Computed values

Nb3MoAl2C2 (P3m1); PET-OMat-S (machine-learned potential); elastic constant C44: 121.6 GPa; Poisson's ratio (Hill average): 0.246; longitudinal speed of sound in a polycrystal: 6.820 km/s; transverse speed of sound in a polycrystal: 3.958 km/s; elastic Debye temperature: 536.6 K
La3Pd2NiSn3 (P-62m); SevenNet-0 (machine-learned potential); elastic constant C44: 16.98 GPa; Poisson's ratio (Hill average): 0.409; longitudinal speed of sound in a polycrystal: 3.595 km/s; transverse speed of sound in a polycrystal: 1.407 km/s; elastic Debye temperature: 165.5 K
ordered Hg0.25Zn0.75Se (P3m1); Stillinger-Weber (force field); elastic constant C44: 20.71 GPa; Poisson's ratio (Hill average): 0.320; longitudinal speed of sound in a polycrystal: 3.932 km/s; transverse speed of sound in a polycrystal: 2.023 km/s; elastic Debye temperature: 233.8 K
Rh2Pt7 (P-31m); PET-MAD-S 1.6 (machine-learned potential); elastic constant C44: 55.60 GPa; Poisson's ratio (Hill average): 0.379; longitudinal speed of sound in a polycrystal: 3.961 km/s; transverse speed of sound in a polycrystal: 1.751 km/s; elastic Debye temperature: 238.4 K